[DFT-PBEsol] zirconium titanate (ZrTiO₄) in I4₁/amd: lowest zone-center optical phonon frequency (negative if imaginary) = 103.2 cm⁻¹, direction-averaged optical dielectric constant = 5.226
[PET-OMat-S (machine-learned potential)] ZnCd₂S₂Se in I4̄m2: lowest zone-center optical phonon frequency (negative if imaginary) = 44.62 cm⁻¹
[PBE+D3(BJ)] hexagonal cadmium selenide, (112̄0) in-plane biaxial strain of -1.6%: lowest zone-center optical phonon frequency (negative if imaginary) = 27.23 cm⁻¹
[PBE+D3(BJ)] trigonal tellurium in P3₂21: lowest zone-center optical phonon frequency (negative if imaginary) = 80.98 cm⁻¹
[DFT-PBEsol] Sn2GeZnO4, sheet: lowest zone-center optical phonon frequency (negative if imaginary) = -111.1 cm⁻¹
[PET-OMAD-S (machine-learned potential)] Al₂CS in R3m: lowest zone-center optical phonon frequency (negative if imaginary) = 148.2 cm⁻¹
[DFT-PBEsol] WMoS4, sheet, +1% biaxial strain in its plane: lowest zone-center optical phonon frequency (negative if imaginary) = 141.3 cm⁻¹
[DFT-PBEsol] AlV in P6̄m2, (0001) in-plane biaxial strain of +1.5%: lowest zone-center optical phonon frequency (negative if imaginary) = 203.7 cm⁻¹
[DFT (LDA)] Al₄Ba in I4/mmm, (001) in-plane biaxial strain of +4.5%: lowest zone-center optical phonon frequency (negative if imaginary) = 61.59 cm⁻¹
[DFT-PBEsol] Zn₂SrPAs in P3m1: lowest zone-center optical phonon frequency (negative if imaginary) = 74.11 cm⁻¹
[DFT-r2SCAN] α-molybdenum diboride, shear strain of +1.5% between the [0001] and [112̄0] directions (remark: doubtful: differences from other cells or methods may come from unequal k-meshes, smearings or other settings): lowest zone-center optical phonon frequency (negative if imaginary) = 280.3 cm⁻¹
[SevenNet-0 (machine-learned potential)] Sn3Si3N8 in C2: lowest zone-center optical phonon frequency (negative if imaginary) = 91.34 cm⁻¹